r²SCAN gives the (111) face of orthorhombic Ga3 Rh1 (Cmcm, no. 63) (top layer Ga, then Ga and Ga) a change in distance of the outermost Ga atoms from the slab midplane on relaxation of -0.07 Å.